First-principles data

compound & symmetry & case & method & remark & eigenvalue of A(²⁹Si) closest to zero [MHz] & ²⁹Si principal hyperfine coupling constant (intermediate in magnitude) [MHz] & ²⁹Si A-tensor eigenvalue of greatest magnitude [MHz] \\
\hline
diamond cubic Si & #227 & nearest-neighbor Fe(i)–Ga(Si) pair, charge 0, spin 3/2, about C3v symmetry, nucleus: Si with 3 Si at 2.35 to 2.39 Å, 1 Ga at 2.44 Å and 1 Fe at 2.69 Å, 2.69 Å from the atom with the most spin, mean of 3 alike & HSE06 hybrid DFT & the isotropic part lacks core polarization & -7.46 & -8.24 & -11.0 \\